dissociation of adsorbed SiBr3 into adsorbed SiBr2 and Br on Mo/Si-terminated tetragonal MoSi2(110) | rev-vdW-DF2 | Si-Br distance in the transition state (breaking bond) 3.87 Å | magnitude of the transition state's imaginary frequency (rigid slab) 10 cm-1 | net Bader charge on the adsorbate in the transition state -0.72 e | zero-point correction to the forward barrier 0.00 eV